Simulation summary

CaRhPdGe2 (I-4m2) was studied in PET-OMat-S (machine-learned potential), where its C44 equals 40.59 GPa, its νH equals 0.338, its speed of sound (longitudinal, polycrystalline) equals 4.333 km/s, its vt (polycrystal) equals 2.143 km/s and its ΘD (elastic) equals 269.8 K. Ga4PAsSb2 (Amm2) (at 1.5 GPa) was studied in sX-LDA, where its calculated direct gap Eg,dir equals 0.426 eV and its median optical transition energy equals 3.915 eV. Within r2SCAN meta-GGA, Pb3Nb2O8 (R-3m) (on the lattice of Ba3Nb2O8) is found to have a calculated energy gap of 3.6 eV. As measured, unstrained Pb3Nb2O8 (phase not stated) has a band gap of 2.72 eV. Within DFT (PBEsol), CoNi4 (I4/m) is found to have an a-axis lattice constant of 5.476 Å, a c lattice constant of 3.457 Å, a mass density of 9.411 g/cm³, a mean distance to the closest neighbouring atom of 2.438 Å, a minimum first-shell distance around Co of 2.445 Å and a longest Co–neighbour distance in the first coordination sphere of 2.446 Å. Within G0W0+BSE, Xe (Im-3m) (at 1.5 GPa) is found to have an extinction coefficient κ (λ = 193 nm) of 0.000. Within HSE06 hybrid DFT, Hf2CoIn (P4/mmm) (spins alternating (100) planes) is found to have a calculated energy gap of 0.0 eV. Within r2SCAN meta-GGA, Sc2GaAl3 (R-3m) is found to have a formation energy of -0.6 eV atom⁻¹. Within HSE06 hybrid DFT, HfWSeTe3 (Pm) is found to have a calculated energy gap of 0.0 eV. Within PET-MAD-S 1.6 (machine-learned potential), Sr2Zn4Ga3Sn (P-4m2) (at 4 GPa) is found to have an atomic volume of 20 Å3/atom. Within HSE06 hybrid DFT, PbCd4S5 (I4/mmm) is found to have a calculated energy gap of 0.0 eV. OsRuRh8 (P2/m) (-2% biaxial strain in the (100) plane) was studied in DFT (PBEsol) (remark: doubtful: the average over energy may be far from the value at the Fermi level itself, and can even change the other way), where its DOS within ~0.2 eV of EF equals 1.105 states/eV per atom. Within GW (G₀W₀@HSE06), SiC2N4 (Pn-3m) (+3.6% biaxial strain in the (111) plane, other dimensions held) is found to have a photon energy at which the absorption coefficient reaches 10 μm⁻¹ of 7.681 eV, a R at 589 nm of 4.056 %, a RI at 589 nm of 1.504, an extinction coefficient κ (λ = 589 nm) of 0.000, a RI at 193 nm of 1.779 and an extinction coefficient κ (λ = 193 nm) of 0.000. SnPtTe4 (C2/m) was studied in vdW-DF2, where its calculated energy gap equals 0.0 eV. HgI (I4/mmm) was studied in r2SCAN+D3(BJ), where its hole conductivity effective mass (directional harmonic mean) equals 0.581 m₀. CuAl8 (I4/mmm) was studied in r2SCAN meta-GGA, where its DOS within ~0.2 eV of EF equals 0.299 states/eV per atom, its G_VRH equals 53.27 GPa, its VRH-averaged elastic modulus E equals 135.5 GPa, its C11 equals 176.3 GPa, its C12 equals 62.31 GPa and its C13 equals 61.24 GPa. ZnHfO3 (R-3c) was studied in MACE-MPA-0 (machine-learned potential) (remark: without LO-TO splitting), where its highest-frequency Γ mode without LO–TO splitting equals 723 cm^-1. CaSc2O4 (Pnma) (+4.5% uniaxial strain along [010]) was studied in TASK, where its calculated direct gap Eg,dir equals 4.786 eV. ScCsTe2O8 (P-3m1) (on the lattice of ScCsSe2O8) was studied in DFT (PBEsol), where its calculated energy gap equals 2.6 eV. MnP-type WP was studied in AM05 (remark: doubtful: it includes the strain energy of another functional's geometry), where its formation energy equals -0.5 eV atom⁻¹. Nb2Re2S7Te (Pm) (+1% uniaxial strain along [010]) was studied in rev-vdW-DF2, where its calculated energy gap equals 0.5 eV. Sr2CuO2Cl2 (I4/mmm) was studied in DFT (PBEsol), where its DOS within ~0.2 eV of EF equals 0.123 states/eV per atom. Ce2SnO (P4/nmm) was studied in SevenNet-0 (machine-learned potential), where its C44 equals 12.85 GPa, its νH equals 0.344, its speed of sound (longitudinal, polycrystalline) equals 3.717 km/s, its vt (polycrystal) equals 1.814 km/s and its ΘD (elastic) equals 209.6 K. Within HSE06 hybrid DFT, In2PbCl2Br2 (C2/m) (+2.4% biaxial strain in the (001) plane) is found to have a calculated energy gap of 2.2 eV. Within PET-OMAD-S+D3(BJ) (machine-learned potential), Ga2TeSe (P-3m1) is found to have a C44 of 14.41 GPa and a νH of 0.249. Ga2Al2NAs3 (P3m1) was studied in r2SCAN+rVV10, where its calculated energy gap equals 0.0 eV. MnPd (P4/mmm) was studied in PBEsol+DMFT, where its largest local d moment surviving at long times in the paramagnet equals 3.848 Bohr magnetons and its largest instantaneous d-shell magnetic moment equals 3.947 Bohr magnetons. Within sX-LDA, Mg4ZnS5 (R3m) (on the lattice of Mg4ZnSe5) is found to have a calculated direct gap Eg,dir of 2.770 eV. Within r2SCAN meta-GGA, Ca5Pt4 (C2/m) (+2.25% biaxial strain in the (001) plane) is found to have a total energy per atom referenced to zero strain of 5.805 meV atom⁻¹ and a half-trace of the in-plane stress tensor (compression negative) of 1.771 GPa. Ir3CuAl4 (I4/mmm) (I4/mmm order with 42% unlike pairs) was studied in DFT (PBEsol), where its DOS within ~0.4 eV of EF equals 0.278 states/eV per atom and its configurational energy (P4/mmm ordering taken as zero) equals 7.125 meV atom⁻¹. Within MACE-MPA-0 (machine-learned potential), YTiGe (P4/nmm) is found to have a G_VRH of 54.32 GPa, a VRH-averaged elastic modulus E of 133.6 GPa, a C11 of 136.0 GPa, a C12 of 68.81 GPa, a C13 of 46.92 GPa and a C33 of 145.9 GPa. CaIrPb2 (Cmcm) (+2% biaxial strain in the (001) plane, other dimensions held) was studied in r2SCAN meta-GGA, where its mean distance to the closest neighbouring atom equals 2.938 Å, its minimum first-shell distance around Ir equals 2.864 Å and its longest Ir–neighbour distance in the first coordination sphere equals 3.341 Å. Mo3ReSe4Te4 (Pm) (-0.5% uniaxial strain along [010]) was studied in rev-vdW-DF2, where its atomic volume equals 23 Å3/atom.